gas-phase ion-pair formation e⁻ + SnCl2(PMe3) → SnCl(PMe3)⁺ + Cl⁻ + e⁻ by r2SCAN-D4//ωB97X-D3(BJ) (remark: not checked against measurements) → thermodynamic threshold (T = 0 K) 6.42 eV